compound	symmetry	observed	functional	result
TaMoS4	Pm, #6	-	r2SCAN+D4	ρ 5.94 g/cm^3; E_compound − E_competing phases 9 meV per atom
Sr2LaGaO5	Pna2_1, #33	-	DFT-r2SCAN	ρ 5.69 g/cm^3; E_compound − E_competing phases -7 meV per atom; E_coh 5.72 eV atom⁻¹
KCuHfS3	Cmcm, #63	-	DFT-r2SCAN	ρ 4.90 g/cm^3; E_compound − E_competing phases -74 meV per atom; E_coh 4.81 eV atom⁻¹
HfTi3N4	Pm-3m, #221	-	DFT-r2SCAN	ρ 7.76 g/cm^3; E_coh 6.85 eV atom⁻¹; density of states at the Fermi level 0.408 per eV per atom
YScSe2	R-3m, #166	-	r2SCANh	ρ 5.51 g/cm^3; E_compound − E_competing phases 29 meV per atom
LaCu3Al2	Cmmm, #65	-	DFT-r2SCAN	ρ 6.30 g/cm^3; E_compound − E_competing phases -6 meV per atom; E_coh 4.20 eV atom⁻¹; density of states at the Fermi level 0.42 per eV per atom
Zn4TeSe3	I-42m, #121	-	r2SCAN+rVV10	ρ 5.46 g/cm^3; E_compound − E_competing phases 14 meV per atom; E_coh 2.89 eV atom⁻¹
La3Pt2Cu	Pnma, #62	-	r2SCAN+rVV10	ρ 9.56 g/cm^3; E_compound − E_competing phases 31 meV per atom; E_coh 5.70 eV atom⁻¹; density of states at the Fermi level 0.92 per eV per atom
Y4As3Se	I4/mmm, #139	-	DFT-r2SCAN	ρ 5.60 g/cm^3; E_compound − E_competing phases 1 meV per atom; E_coh 5.38 eV atom⁻¹; density of states at the Fermi level 0.21 per eV per atom
LiAu3Ga	P21/m	-	DFT-r2SCAN	ρ 13.10 g/cm^3; E_compound − E_competing phases 19 meV per atom; E_coh 3.26 eV atom⁻¹; density of states at the Fermi level 0.28 per eV per atom
SmVO4	I41/amd	-	DFT-r2SCAN	ρ 5.22 g/cm^3; E_compound − E_competing phases -237 meV per atom
BaCuScS3	Cmcm, #63	-	r2SCAN+rVV10	ρ 4.49 g/cm^3; E_compound − E_competing phases -72 meV per atom; E_coh 5.22 eV atom⁻¹
Te7O6F30	R-3	-	r2SCAN+rVV10	ρ 4.57 g/cm^3; E_compound − E_competing phases 2 meV per atom; E_coh 3.42 eV atom⁻¹
Cs3CaEu4Mo8O32	P1, #1	-	DFT-r2SCAN	ρ 4.93 g/cm^3; E_compound − E_competing phases 11 meV per atom; E_coh 5.65 eV atom⁻¹; density of states at the Fermi level 0.33 per eV per atom
Mn2Co3Si	P-3m1, #164	-	DFT-r2SCAN	ρ 7.87 g/cm^3; E_compound − E_competing phases 24 meV per atom; E_coh 4.58 eV atom⁻¹; density of states at the Fermi level 0.24 per eV per atom
BiSc4Te3	P-6m2, #187	-	r2SCAN+rVV10	ρ 6.18 g/cm^3; E_compound − E_competing phases -1 meV per atom; E_coh 4.61 eV atom⁻¹; density of states at the Fermi level 0.53 per eV per atom
Rb2Bi3	Immm, #71	-	r2SCAN+rVV10	ρ 6.46 g/cm^3; E_compound − E_competing phases 48 meV per atom; E_coh 2.23 eV atom⁻¹; density of states at the Fermi level 0.30 per eV per atom
C54 TiGe2	Fddd	density = 6.69 g/cm³ (TiSi2 type, X-ray)	r2SCAN+rVV10	ρ 6.82 g/cm^3; E_compound − E_competing phases 23 meV per atom; E_coh 4.78 eV atom⁻¹; density of states at the Fermi level 0.33 per eV per atom
MgZn4S5	I-4, #82	-	DFT-r2SCAN	ρ 3.67 g/cm^3; E_compound − E_competing phases 13 meV per atom; E_coh 3.34 eV atom⁻¹
Li2GeF6	P4_2/mnm, #136	-	r2SCAN+rVV10	ρ 3.73 g/cm^3; E_compound − E_competing phases -78 meV per atom; E_coh 4.41 eV atom⁻¹
SrAl2Ge2	P-3m1, #164	-	r2SCAN+rVV10	ρ 4.16 g/cm^3; E_compound − E_competing phases -120 meV per atom; E_coh 4.01 eV atom⁻¹; density of states at the Fermi level 0.06 per eV per atom
SrAl2Te4	I422, #97	-	r2SCAN+rVV10	ρ 4.69 g/cm^3; E_compound − E_competing phases 13 meV per atom; E_coh 3.76 eV atom⁻¹
Ni2CrS4	Imma, #74	-	DFT-r2SCAN	ρ 4.42 g/cm^3; E_compound − E_competing phases 20 meV per atom; E_coh 4.17 eV atom⁻¹; density of states at the Fermi level 0.36 per eV per atom
Mn2CrSbO6	R3, #146	-	r2SCAN+U	ρ 5.55 g/cm^3; E_compound − E_competing phases -2 meV per atom